Q: What does r2SCAN+rVV10 give for Au2NaSb2 (C2/m, #12)?
A: The Vzz(Au) is 25.0 ×10²¹ V/m² and the Au-site field-gradient asymmetry parameter is 0.76.

Q: What does r2SCAN+rVV10 give for HgK2GeBr6 (R3, #146)?
A: The Vzz(Hg) is 2.76 ×10²¹ V/m², the Hg-site field-gradient asymmetry parameter is 0.00, the Hg NQCC (absolute value) is 25.8 MHz and the highest zero-field quadrupole resonance frequency of the Hg nuclei is 12.9 MHz.

Task: estimate the r2SCAN result for Ga2ZnPt2Y (P-3m1, #164).
Answer: Vzz(Pt) 16.1 ×10²¹ V/m² and Pt-site field-gradient asymmetry parameter 0.00

Task: estimate the r2SCAN result for Pt2PdRu (P4/mmm, #123).
Answer: Vzz(Pt) 0.29 ×10²¹ V/m² and Pt-site field-gradient asymmetry parameter 0.00